Task: estimate the rev-vdW-DF2 result for CH3CH(CH2)NCHCHNCH(CH3)CH3* → CH3CH(CH3)NCHCHNC(CH2)CH3* + H* on the Al-terminated NiAl(100) surface (remark: not checked against measurements).
Answer: reaction energy (each species adsorbed separately) 0.02 eV

Task: estimate the r²SCAN result for NbAl3 (space group No. 139) (D0₂₂, ideal tension in [100], relaxed transverse and shear stresses) (remark: this method missed its lab check; in r2SCAN an instability sets in before the peak).
Answer: ideal tensile strength (first peak of the true stress) 24.8 GPa and ratio of the ideal strength to the Young's modulus 0.110

Task: estimate the PBE0-D3(BJ)//ωB97X-D3(BJ) result for the gas-phase dissociative ionization e⁻ + V(NtBu)Cl3 → V(NtBu)Cl2 + Cl⁺ + 2 e⁻ (remark: not checked against measurements; the double hybrid and the other functionals disagree).
Answer: thermochemical threshold energy at 0 K 16.41 eV

Task: estimate the LAK ΔSCF on r²SCAN geometries result for an In atom (neighbours O at 2.01, 2.05, 2.09, 2.18 and 2.37 Å; nearest metal Ga at 3.20 Å; 2.63 Å from the defect) at interstitial H (charge +1; as a hydroxyl; nearest metals Ga at 2.4 Å, Zn at 2.5 Å, In at 2.6 Å, In at 2.8 Å and Zn at 3.4 Å) in a-In–Ga–Zn–O with cation ratio In:Ga:Zn = 1:4:1 (remark: not checked against measurements; a learned potential made the glass; without the cell's charged background, about 0.2 eV higher per unit of positive charge).
Answer: core-level In 3d binding-energy shift (relative to its element's mean in the defect-free film) 0.14 eV

Task: estimate the B3LYP-D4/C-PCM result for the first transition state in the aqueous oxidation of the Si-H bond of SiH(GeH3)2-H (a cluster model of SiGe) by ClO⁻ (3 further explicit waters, etchant at 1 mol/L, multistep oxidation; at this point: Si-O forms).
Answer: Si-H distance (bond to the leaving group) 1.483 Å, magnitude of the imaginary frequency 82 cm-1, Si-O distance (forming bond) 2.295 Å and angle between the forming bond and the bond to the leaving group 81 degrees

Task: estimate the HSE06 on r²SCAN+rVV10 geometries result for 2H-MoSe2 (space group P63/mmc) with Ru replacing 4.17% of the Mo atoms (6.7×10²⁰ cm⁻³) (3D bulk layered phase, charge-neutral ordered dopants, undoped r2SCAN+rVV10 cell, mm2 dopant site, no spin-orbit) (remark: not checked against measurements; another form is close in energy, and other methods may prefer it; the conduction band edge is ill-defined).
Answer: shift on doping of the lowest level into which the conduction band edge splits -0.189 eV, spectral weight of the lowest level into which the conduction band edge splits 18 %, shift on doping of the second-lowest level into which the conduction band edge splits -0.078 eV, spectral weight of the second-lowest level into which the conduction band edge splits 20 %, shift on doping of the third-lowest level into which the conduction band edge splits 0.008 eV and spectral weight of the third-lowest level into which the conduction band edge splits 40 %

Q: What does ωB97M-V/C-PCM//B3LYP-D4 give for the aqueous cleavage of the Zr-O bond of Zr(OH)3-OZr(OH)3 (a cluster model of ZrO2) by water (1 further explicit water, in pure water, hydrolysis) (remark: this method missed its lab check; includes the metal's uptake of water; the metal may hold too few waters; forms with a further bridge, which can be much lower, were left out)?
A: The Gibbs energy of the reactant complex relative to the separated reactants (25 °C) is -49.9 kJ/mol, the Gibbs energy of the transition state relative to the separated reactants (Zr-O breaks, 25 °C) is 1.4 kJ/mol and the Gibbs energy of the product complex relative to the separated reactants (25 °C) is 4.7 kJ/mol.

Task: estimate the PBEsol on r²SCAN geometries result for an interstitial Ca atom in Si-rich hydrogenated amorphous silicon nitride (a-SiN:H) containing 13 at.% H (energetically preferred site of each cell, arithmetic mean over cells) (remark: not checked against measurements; the glass is a bond-switching model; a charge between them is left out, as it didn't stay on the guest).
Answer: transition level above valence band (+2/0) 0.99 eV

Task: estimate the RPBE//rev-vdW-DF2 result for Ru(dmpd)2 adsorbed on Ru(0001) precovered with 5.0 H per nm² (1.59 nm² cell, dmpd: 2,4-dimethylpentadienyl) (remark: the same calculation in rev-vdW-DF2 missed its lab check on clean surfaces; the search may have missed a lower arrangement of the layer).
Answer: adsorption energy (negative if bound) 1.10 eV and change in adsorption energy from the clean surface (positive if weaker) 0.14 eV

Task: estimate the r²SCAN+rVV10 result for an α-In2Se3-type monolayer of GaInS2Se (S-Ga-Se-In-S from the bottom) (the polar form is the one with its fourfold metal below, uniform polarization reversal at fixed lattice) (remark: not checked against measurements).
Answer: switching barrier (from the polar form) 427.24 meV per 5-atom cell and switching barrier (back from the reversed form) 7.09 meV per 5-atom cell

Q: What does RPBE//rev-vdW-DF2 give for the reaction PtF6(g) + 1/2 B2H6(g) → Pt(s) + BF3(g) + 3 HF(g) (remark: this method missed its lab check, putting depositions too far uphill)?
A: The electronic reaction energy is -11.40 eV, the reaction free energy with each gas at 1 bar (200 °C) is -12.96 eV, the reaction free energy with each gas at 1 bar (300 °C) is -13.30 eV and the reaction free energy with each gas at 1 bar (400 °C) is -13.63 eV.

Task: estimate the r²SCAN molecular dynamics result for the recoil ejection of Cl from the surface of slab of Si0.5Ge0.5(100)-(2×1) with each dimer atom capped by a single H and HCl subsequently added at an areal density of 2.4 nm⁻² (kick along the outward normal to the Cl atom, which has 1 Cl-Si bond to the surface and is outermost, 1.22 nm² cell at 0 K, one trajectory after a recoil of 4.203 eV, the departing fragment being the kicked atoms with any ligands that hung on them, less any that have broken away).
Answer: magnetic moment within the departing fragment's atomic spheres (at 10.71 fs) 0.00 μB, magnetic moment within the departing fragment's atomic spheres (at 23.46 fs) 0.00 μB, magnetic moment within the departing fragment's atomic spheres (at 38.86 fs) 0.00 μB, magnetic moment within the departing fragment's atomic spheres (at 69.66 fs) 0.00 μB, magnetic moment within the departing fragment's atomic spheres (at 131.26 fs) 0.07 μB and magnetic moment within the departing fragment's atomic spheres (at 243.46 fs) 0.10 μB

Q: What does r²SCAN+rVV10 give for the reaction Zn* + 2 F* + CH4(g) → Zn vacancy + ZnF(CH3)(g) + HF(g) at a top Zn atom (originally bonded to 5 F) on (101) ZnF2 surface (1.32 nm^2 surface supercell) (remark: this method missed its lab check on which materials etch)?
A: The overall reaction energy per atom removed is 4.34 eV.

Q: What does HISS give for V_O–H complex near the a-Al2O3/a-SiO2 interface (in the amorphous Al2O3, 2.6 Å away from interface 1) (remark: one site in one model; includes a wider rearrangement of the stack; a lower structure may be missing; the passivant doesn't stay bonded at the defect; its depth differs with its charge; not checked against measurements)?
A: The binding energy (positive if bound) relative to a free H atom (Fermi level at the VBM of amorphous Al2O3) is 5.50 eV and the binding energy (positive if bound) relative to a free H atom (Fermi level at mid-gap of amorphous Al2O3) is 2.25 eV.

Q: What does r²SCAN on HSE06 geometries give for a pair made of substitutional Te and an interstitial F atom in Si (charge 0, spin 1/2, about C3v symmetry, nucleus: Si with 4 Si at 2.35 to 2.36 Å, 3.68 Å from the atom with the most spin, mean of 6 alike) (remark: the cell is far too small for this state; sensitive to the k-mesh; the isotropic part lacks core polarization)?
A: The isotropic ²⁹Si hyperfine coupling a is -12.8 MHz and the axial ²⁹Si hyperfine coupling b (A∥ = a + 2b) is -0.68 MHz.

Q: What does RPBE//rev-vdW-DF2 give for the reaction TiCpCl3* → TiCl3* + (Cp)* on Al-terminated γ-TiAl(110) precovered with 7.3 CH3 per nm² (cell cross-section 1.37 nm^2) (remark: the surface itself rearranges; may include the slab's own magnetism; the layer rearranges into a lower form than its reference; the saddle has no imaginary mode on a rigid slab; the program warned about an electronic state; counts from the reactant's rearranged layer; a lower path may have been missed; DFT didn't follow the whole path; the reactant is unbound in this method, so this means little)?
A: The activation barrier from the adsorbed reactant is 1.86 eV.

Q: What does r²SCAN ΔSCF give for an O atom (bonded to 2 Hf at 2.11 to 2.33 Å, 1 Zr at 2.21 Å and 1 La at 2.36 Å; bonded to the added La; 4.1 Å into the orthorhombic Hf0.5Zr0.5O2 from the electrode's outer plane that the polarization points away from) at La on Zr's site (2.9 Å into the orthorhombic Hf0.5Zr0.5O2 from the electrode's outer plane that the polarization points away from) in a stack of orthorhombic-phase Hf0.5Zr0.5O2 with TiN(111) top and bottom electrodes and 5.6 O atoms added per nm² (remark: atoms' shifts narrowly missed their lab check; one small model of the interface; the oxide has a head-to-head domain wall)?
A: The core-level O 1s binding-energy shift (relative to the same atom without the defect) is -0.36 eV.

Q: What does RPBE give for interfacial Sc in the Cu(111)/Al2O3(0001) coincidence interface (alpha polymorph of Al2O3, Al-terminated) (one solute per 0.72 nm² of interface, lattice-matched at 13:4 surface cells with a 13.9° twist, mismatch strain of -4.2% and -4.2% taken up by Al2O3) (remark: the same calculation in r2SCAN missed its lab check; an idealized interface, with no sites tried inside the Al2O3; the cell's two interfaces act on each other across the thin layer; the fracture surfaces are metastable)?
A: The Rice-Wang change in the work of separation per solute atom (negative if embrittling) (solute on the Cu fracture surface) is 1.98 eV.

Q: What does r²SCAN + T-matrix and Boltzmann transport give for an interstitial As atom in ZnInGaO4 (space group No. 160) (ordered model, q = +3, n_def = 1×10²⁰ cm⁻³, without phonon-carrier scattering) (remark: this method missed its lab check on dopants that give free carriers; the defect's scattering is probably a little low; the real, disordered material conducts heat much less well; rough, as an atom is too loosely held to be harmonic)?
A: The mean phonon-defect scattering rate from the force-constant change alone (0.5 THz) is 3.5 ns⁻¹, the mean phonon-defect scattering rate from the force-constant change alone (1 THz) is 9.9 ns⁻¹, the mean phonon-defect scattering rate from the force-constant change alone (1.5 THz) is 48 ns⁻¹, the mean phonon-defect scattering rate from the force-constant change alone (2 THz) is 130 ns⁻¹, the mean phonon-defect scattering rate from the force-constant change alone (3 THz) is 120 ns⁻¹ and the mean phonon-defect scattering rate from the force-constant change alone (4 THz) is 150 ns⁻¹.

Q: What does LAK with a full core hole on r²SCAN geometries give for an O atom (neighbours Ga at 1.81 Å (which has 4 O), Ga at 1.97 Å (6 O), In at 2.16 Å (6 O)) in a-In–Ga–Zn–O with cation ratio In:Ga:Zn = 2:3:1 (quenched structure 4, no defects, broadening of 1 eV, energy axis shifted so the ZnO peak matches experiment) (remark: not checked against measurements; a learned potential made the glass)?
A: The peak cross-section of the O K-edge absorption (1st of 2 peaks) is 0.93 Mb and the peak cross-section of the O K-edge absorption (2nd of 2 peaks) is 0.98 Mb.

Q: What does HSE06 on r²SCAN geometries give for a Zn atom (bonded to 4 O; 3.29 Å from the defect) at interstitial H (charge -1; as H on metal; nearest metals Zn at 1.6 Å, Zn at 1.8 Å, Ga at 2.5 Å, Zn at 3.1 Å and Zn at 3.3 Å) in a-In–Ga–Zn–O with cation ratio In:Ga:Zn = 1:3:6 (remark: such values missed their lab check; a learned potential made the glass; usually not the lowest form at this charge)?
A: The quadrupole coupling C_Q of ⁶⁷Zn is -16.3 MHz.

Task: estimate the TASK on r²SCAN geometries result for CdTe (F-43m) with Na replacing 6.25% of the Cd atoms (9.0×10²⁰ cm⁻³) (ordered doping with neutral centers, lattice parameters constrained to undoped r2SCAN+rVV10 values, excluding spin-orbit coupling) (remark: the same calculation in HSE06 missed its lab check).
Answer: rise of the absorption edge 0.484 eV, optical effective mass of the holes 0.726 m_e and unscreened plasma energy 1.31 eV

Q: What does BEEF-vdW on rescaled rev-vdW-DF2 geometries give for outward diffusion of hydrogen at the Si-terminated hexagonal MoSi2(10-11) surface (1.4 H atoms/nm², from the lowest-energy site at a depth of 2.15–4.3 Å to the lowest-energy site within 2.15 Å below the surface) (remark: not checked against measurements; not the effective barrier, as the route passes a lower minimum that would trap the atom)?
A: The energy of the saddle point relative to the starting site (without zero-point energy) is 0.11 eV.

Q: What does PBEsol ΔSCF on r²SCAN+rVV10 geometries give for a C atom (bonded to H and 2 C, and to W of the surface; C-C 1.44 to 1.47 Å, C-surface W 2.19 Å; one of 2 alike) of intact adsorbed benzaldehyde on pristine W(110) (adsorbate coverage of 0.88 per nm²) (remark: its lab check passed, but had no case like this)?
A: The core-level C 1s binding energy (from the Fermi level, calibrated to one measured line) is 284.03 eV.

Q: What does r²SCAN+rVV10 give for an isolated Co adatom on Al(111) with 25% Zr in the top layer (remark: this method missed its lab check on metal adatoms; the adatom is metastable, as it's lower once it enters or rearranges the surface; functionals disagree on its spin; the added element's arrangement is assumed)?
A: The adsorption energy from the free atom (negative if bound) is -3.250 eV.

Q: What does r²SCAN give for the Cl_O defect in a-In-Ga-O (In/Ga = 1/5) (mean across sites, E_F at CBM, reservoirs ½Cl2 and ½O2) (remark: a learned potential made the glass; not checked against measurements)?
A: The formation energy (charge +1) is 2.14 eV.

Q: What does r²SCAN give for C diffusion along the Σ3 (110) twist grain boundary in bcc Mo (remark: this method missed its lab check)?
A: The activation energy including any defect formation (along [1-12]) is 1.89 eV, the activation energy including any defect formation (along [1-1-1]) is 2.05 eV, the activation energy in the easiest direction minus the bulk's is 0.57 eV and the activation energy in the easiest direction minus the bulk's, plus the segregation energy is -0.69 eV.

Task: estimate the r²SCAN+rVV10 result for an adsorbed Sb3 cluster on an α-cristobalite SiO2(101) slab with areal densities of 2.4 nm⁻² for OSi(CH3)3 and 2.4 nm⁻² for OH (most stable cluster geometry obtained, surface reaction not included) (remark: this method missed its lab check; an atom lies within the surface; may include a change of the surface itself; includes the cost of raising sunken adatoms to the surface).
Answer: binding energy per atom against isolated adatoms (positive if bound) 1.65 eV and energy to detach one atom as an isolated adatom 2.26 eV

Q: What does PBE0-D3(BJ) on r²SCAN+rVV10 geometries give for the reaction Si-H + HCl → Si-Cl + H2 of one molecule with one Si-H bond in a-Si:H with 10 at.% H (H12Si108 model) (bond length 1.5 Å (site chosen for a low product energy), attacked Si bonded to 1 H and 3 Si, leaving H bonded to 1 Si) (remark: not checked against measurements; a learned potential made the glass; some cells of the glass have a lower form)?
A: The energy of the molecule beside the bond before it reacts (relative to the free gas and the empty glass) is 0.07 eV.

Task: estimate the r²SCAN result for an intact Al–O bond close to the Al2O3/In0.5Ga0.5As(001) interface with As termination (1.7 Å into the amorphous Al2O3 from interface 1, the upper As-terminated (001) face of In0.5Ga0.5As against Al2O3, total charge 0, reaction: Al-O + H2 → Al-H + H-O) (remark: one path at one site in one model; may include a change elsewhere in the stack; only H's modes are counted; not checked against measurements).
Answer: zero-point correction to the forward barrier (with hydrogen) -0.018 eV, zero-point correction to the forward barrier (with deuterium) -0.013 eV, zero-point correction to the reverse barrier (with hydrogen) -0.139 eV, zero-point correction to the reverse barrier (with deuterium) -0.098 eV, zero-point correction to the reaction energy (with hydrogen) 0.121 eV and zero-point correction to the reaction energy (with deuterium) 0.085 eV

Q: What does ωB97X-D3(BJ) give for the transition state of the gas-phase protolysis Ru(C2H5)Cp(CO)2 + HBr → RuCpBr(CO)2 + C2H6 (step 1 of the 2-step path with 2S+1 = 1)?
A: The Ru-C distance (bond that the reaction breaks) is 2.30 Å, the Ru-C Mayer bond order (bond that the reaction breaks) is 0.62, the H-Br distance (bond that the reaction breaks) is 1.85 Å, the H-Br Mayer bond order (bond that the reaction breaks) is 0.50, the Ru-Br distance (bond that the reaction forms) is 3.51 Å and the Ru-Br Mayer bond order (bond that the reaction forms) is 0.09.

Q: What does harmonic transition-state theory on RPBE//rev-vdW-DF2 give for the reaction C2H5* → C2H4* + H* on Ir(100)?
A: The log10 of the forward rate constant in s⁻¹ (200 °C) is 9.1, the log10 of the forward rate constant in s⁻¹ (300 °C) is 9.6, the log10 of the forward rate constant in s⁻¹ (400 °C) is 10.0 and the log10 of the backward rate constant in s⁻¹ (300 °C, per site at unit coverages) is 5.8.